Calculated properties

B2GP-PLYP-D3(BJ)//ωB97X-D3(BJ) gives the gas-phase ion-pair formation e⁻ + ZrCl4(C2H4) → ZrCl3(C2H4)⁺ + Cl⁻ + e⁻ (remark: not checked against measurements) a thermochemical threshold at 0 K of 7.68 eV.

PBE0-D3(BJ)//ωB97X-D3(BJ) predicts that dissociative electron ionisation of an isolated AuH molecule (products: Au, H⁺, 2 e⁻) (remark: not checked against measurements) has a thermochemical threshold at 0 K of 16.58 eV.

PBE0-D3(BJ)//ωB97X-D3(BJ) predicts that the gas-phase dissociative ionization e⁻ + MoCpCl(CO)3 → MoCl(CO)3⁺ + Cp + 2 e⁻ (remark: not checked against measurements) has a thermochemical threshold at 0 K of 11.72 eV.

ωB97M-V//ωB97X-D3(BJ) gives the gas-phase dissociative ionization e⁻ + Si(NH2)(NMe2)3 → Si(NH2)(NMe2)2⁺ + NMe2 + 2 e⁻ (remark: not checked against measurements) a thermochemical threshold at 0 K of 9.21 eV.